Formula & Symmetry & Case & Functional & Surface energy [J/m2] \\
\hline
HoNiSi2 & Cmcm & (131) surface, no spin & DFT-r2SCAN & 1.47 \\
TiNiZn2 & F-43m & (211) surface, no spin & DFT-r2SCAN & 1.94 \\
monoclinic ZrHf$_4$C$_4$(201) surface & #12 & - & DFT-r2SCAN & 2.38 \\
trigonal Pd$_6$S(10$\bar{1}$1) surface & #163 & - & RPBE & 0.93 \\
triclinic OsZn$_{15}$O$_{16}$(010) surface & #1 & - & DFT-r2SCAN & 0.88 \\
tetragonal AlPt$_2$CaSi(102) surface & #129 & - & DFT-r2SCAN & 1.20 \\
trigonal Ga$_5$Co$_6$Fe(01$\bar{1}$2) surface & #164 & - & DFT-r2SCAN & 2.06 \\
Mn3Pt7 & C2/m & (310) surface & DFT-r2SCAN & 1.85 \\